Computed values

cubic indium(III) phosphide (space group F4̄3m, No. 216), Mn substituting for In (MnIn), charge -1, spin 5/2, about Td symmetry, nucleus: P with 4 In at 2.55 to 2.57 Å, 4.89 Å from the atom with the most spin, mean of 12 alike by r2SCAN on HSE06 geometries (remark: the isotropic part lacks core polarization) => isotropic ³¹P hyperfine coupling constant 0.68 MHz, dipolar ³¹P hyperfine coupling T (A∥ = A_iso + 2T) 0.24 MHz
amorphous Ga-Zn oxide (Ga:Zn = 2:1), Zn atom (bonded to 4 O at 1.94 to 2.10 Å), defect-free, quenched sample 5 by LAK on r2SCAN geometries (remark: such values missed their lab check; a learned potential made the glass) => ⁶⁷Zn quadrupole coupling C_Q (eQV_zz/h) 34.7 MHz
an O vacancy in amorphous In-Sn-Zn oxide (In:Sn:Zn = 3:1:2), mean over sites by r2SCAN + transition-state theory (remark: a learned potential made the glass; not checked against measurements) => log10 of the vacancy jump rate in Hz at 100 °C, lowest-barrier jump, charge state +2 4.4
Au (space group Fm-3m), Zr on Au's site at the 1/2⟨110⟩ edge dislocation, Burgers vector 1/2⟨110⟩, line along ⟨112⟩, glide plane (111), one defect per 10.0 Å of line by RPBE on PBEsol geometries (remark: the same calculation in r2SCAN missed its lab check in other metals) => segregation energy to the dislocation, sign chosen so that positive means attraction 0.06 eV
ordered In₀.₇₅Al₀.₂₅As (space group P4̄3m, No. 215), Rh substituting for Al (RhAl), ordered phase of the alloy by r2SCAN+rVV10 with HSE06 band edges => lowest value of q among the stable charge states -1 e
Si₄₀O₄₀N₁₈C₁₀H₁₄ model of amorphous SiOCN with 11 at.% hydrogen, reaction Si-N + CH3OH → Si-OCH3 + H-N of one molecule with one Si-N bond, single representative site, bond length 1.78 Å, nearest neighbors 1 O, 2 N and 1 C for the attacked Si and 3 Si for the leaving N, Si–N–Si angles of 109° and 126° with the breaking bond by r2SCAN+rVV10 (remark: the glass is a bond-switching model; the attacked bond doesn't fully break) => calculated zone-center band gap of the reacted supercell 4.37 eV
pristine GaN(101̄0), intact adsorbed SiH2I2, θ = 1.01 nm⁻² by r2SCAN on r2SCAN+rVV10 geometries (remark: at best metastable, as a reacted form is lower) => vacuum level with the adsorbate relative to that of the adsorbate-free surface -1.05 eV
Sr adatom on a free-standing 1T-HfS₂ monolayer with a nearest-neighbour S divacancy across the layer, one vacancy in the top and one in the bottom face, relaxed adsorption geometry by r2SCAN+rVV10 (remark: the spin state depends on the k-mesh) => Hirshfeld atomic spin moment, Sr 0.04 μB, M_tot 2 μB
Si–O scission by 2 HF(aq) in the Si(OH)F₂-OSi(OH)₃ cluster representing SiO₂, with 3 extra water molecules treated explicitly, 1 mol L⁻¹ preassembled etchant, via an associative pathway by ωB97M-V/SMD//B3LYP-D4 (remark: this method missed its lab check) => gas-phase electronic contribution to the activation free energy at 25 °C -15.0 kJ/mol, implicit solvation contribution to the free energy barrier at 25 °C -24.3 kJ/mol, zero-point correction to the Gibbs free energy barrier at 25 °C 13.4 kJ/mol, thermal enthalpy correction to ΔG‡ (excluding ZPE) at 25 °C -2.8 kJ/mol, entropy term (-TΔS) of the free energy barrier at 25 °C 62.1 kJ/mol
Mg transport along the Σ9 (221) symmetric [11̄0]-tilt grain boundary in face-centered cubic Cu by r²SCAN (remark: this method missed its lab check; may depend on the cell's width) => minimum activation energy over directions, referenced to bulk diffusion -0.93 eV, segregation-corrected activation energy difference, Q_gb + E_seg − Q_bulk (easiest direction) -1.25 eV
amorphous indium-zinc oxide (1:5 In:Zn), Zn atom (bonded to 4 O; 2.93 Å from the defect) at interstitial H (charge +1; as a hydroxyl; nearest metals Zn at 2.2 Å, Zn at 2.4 Å, Zn at 2.6 Å, Zn at 2.7 Å and In at 2.8 Å) by LAK on r2SCAN geometries (remark: such values missed their lab check; a learned potential made the glass) => ⁶⁷Zn quadrupole coupling C_Q (eQV_zz/h) 20.9 MHz
rutile germania (space group P4₂/mnm, No. 136), As–As complex (AsGe–AsGe), charge +1, spin 1/2, about C2v symmetry, nucleus: Ge with 6 O at 1.86 to 1.91 Å, 3.44 Å from the atom with the most spin, mean of 2 alike by PBEsol on HSE06 geometries (remark: this charge is never the stable one) => nuclear quadrupole coupling constant C_Q of ⁷³Ge 15.8 MHz, Voronoi spin population of the atom 0.007 electrons